Simulation summary

HSE06@PBE run on orthorhombic HfSi2O6 in #21, P = 8 GPa finished: theoretical energy gap = 6.71 eV
LDA run on cubic AlCoMnNb in #216 finished: theoretical energy gap = 0.00 eV
RPBE+D3 run on t-tellurium (remark: doubtful: the gap is so narrow that the bands may be crossed or inverted) finished: theoretical energy gap = 0.12 eV [experiment: band gap 0.34 eV (hexagonal)]
r²SCAN run on trigonal PtRu2 in #164 finished: theoretical energy gap = 0.00 eV
GGA-PBE run on GeSe, sheet, +2% uniaxial strain in its plane, at right angles to a shortest lattice vector finished: theoretical energy gap = 0.84 eV
PBE0 run on rhombohedral B5P3As2 in #160, (0001) in-plane biaxial strain of +3% finished: theoretical energy gap = 2.44 eV
PBE0 run on cubic titanium orthosilicate (TiSiO4) in #216 finished: theoretical energy gap = 6.64 eV
HSE06@PBE run on MgSn3Cd2O6 in P4mm finished: theoretical energy gap = 0.89 eV
r2SCAN0 run on In3Al3N5P in P3m1, +0.75% biaxial strain in the (0001) plane finished: theoretical energy gap = 0.68 eV
revPBE run on SnSeTe, sheet finished: theoretical energy gap = 0.00 eV
LDA run on trigonal Al2Ga5InS8 in #156, in the InGa5Al2Se8 lattice finished: theoretical energy gap = 0.56 eV
GGA-PBEsol run on triclinic HgCdTe2 in #1 finished: theoretical energy gap = 0.30 eV
GGA-PBE run on indium monotelluride (InTe), sheet, in the InSe lattice finished: theoretical energy gap = 1.19 eV
GGA-PBE run on orthorhombic BiIn7Au4 in #38, (100) in-plane biaxial strain of +2.4% finished: theoretical energy gap = 0.00 eV
HSE run on PtHfSe10, sheet, in the HfZrSe10 lattice finished: theoretical energy gap = 0.00 eV
optB86b-vdW run on trigonal Sn3ZrS4Se4 in #156, biaxially strained by +2.4% in the (0001) plane, cell otherwise fixed finished: theoretical energy gap = 0.33 eV